First-principles data

formula  system  method  remark  gallium-71 quadrupolar coupling C_Q [MHz]
amorphous InGaZnO4  Ga atom (bonded to 5 O; 2.92 Å from the defect) at interstitial H (charge -1; as a hydroxyl; nearest metals Ga at 2.4 Å, Zn at 2.7 Å, In at 2.7 Å, Ga at 2.9 Å and Ga at 3.0 Å)  HSE06 on r²SCAN geometries  such values missed their lab check; a learned potential made the glass; metals trap two of the electrons, and in HSE06 such forms are almost never as stable as charge +1; includes a lasting rearrangement of the glass  14.6